- interstitial H in amorphous InGaZnO4 (cooled at 270 K/ps), 168-atom sample no. 5, Fermi level at the conduction band minimum, against ½H2: HSE06 (relaxed in HSE06) (remark: a learned potential made the glass; the activation energy is too high, to judge by measurements) lowest formation energy plus long-range migration barrier (charge +1) 0.02 eV